First-principles data

[r2SCAN meta-GGA] monoclinic Ge3 S3 Se1 Sn3 Te2 in Cm, no. 8: formation energy = -0.23 eV per atom
[DFT-LDA] β-BaZrP2O8: formation energy = -3.17 eV per atom
[r2SCAN+rVV10] KYIn2I3Cl3 in P1: formation energy = -1.67 eV per atom
[HSE06 hybrid DFT] BiGaAlAs3 in C2221: formation energy = -0.17 eV per atom